[DFT (r2SCAN)] Ti5Os8Ge3 (Pm-3m), (1 0 0) surface plane: specific surface energy = 3.05 J/m²
[r²SCAN+rVV10] Sr12Ca4BiAs3Te10 (Pm), (1 0 -2) surface plane: specific surface energy = 0.56 J/m²
[DFT (r2SCAN)] Mg3Zn7F20 (Cmmm), (111) surface: specific surface energy = 0.78 J/m²
[DFT (r2SCAN)] WPt2 (Cmcm), (021) surface: specific surface energy = 2.50 J/m²
[DFT (r2SCAN)] Ir2ReO6 (P42/mnm), (1 0 3) surface plane: specific surface energy = 1.80 J/m²
[DFT (r2SCAN)] Hf4C3N (Pm-3m), (1 0 0) surface plane: specific surface energy = 1.79 J/m²
[DFT (r2SCAN)] Gd2Pd2O7 (Imma), (1 1 0) surface plane (remark: may be polar): specific surface energy = 1.43 J/m²
[r²SCAN+rVV10] elpasolite Cs2NaInCl6, (1 1 1) surface plane: specific surface energy = 0.32 J/m²
[DFT (r2SCAN)] Al17P18H3 (Cm), (1 1 -1) surface plane (remark: may be polar): specific surface energy = 1.09 J/m²
[DFT (r2SCAN)] Ca6HfO8 (Fmmm), (1 0 2) surface plane: specific surface energy = 0.76 J/m²
[r²SCAN+rVV10] In2SnBi (P4mm), (2 0 3) surface plane: specific surface energy = 0.46 J/m²
[DFT (r2SCAN)] Ba5Sn2O9 (C2/m), (1 0 0) surface plane: specific surface energy = 0.65 J/m²
[r²SCAN+rVV10] RaTaO3 (Pm-3m), (1 1 0) surface plane: specific surface energy = 1.53 J/m²
[r²SCAN+U+rVV10] BaCu3O4 (Cmmm), (1 1 1) surface plane: specific surface energy = 0.85 J/m²
[DFT (r2SCAN)] Sc3Hf2B4N3 (P63/mmc), (10-18) surface plane: specific surface energy = 2.57 J/m²
[r²SCAN+U+rVV10] NaBi2FeO6 (R3), (0001) surface (remark: may be polar): specific surface energy = 0.84 J/m²